{"compound": "Ag7Sn", "space_group": "Fm-3m, #225", "system": "neutral Sn(Ag) (next to 10 Ag and 2 Sn), 32-atom supercell, Sn-rich conditions", "method": "HSE06", "remark": "doubtful: it includes the strain energy of another functional's geometry", "defect formation enthalpy ΔHf [eV]": 0.47}
{"compound": "Ag3AuSn4Sb4", "space_group": "P-43m", "method": "r2SCAN", "Γ-point frequency of the computational cell's topmost phonon branch [1/cm]": 110.5, "alloy formation enthalpy from the F-43m parent compounds AgSnSb and AuSnSb [meV atom⁻¹]": -0.020}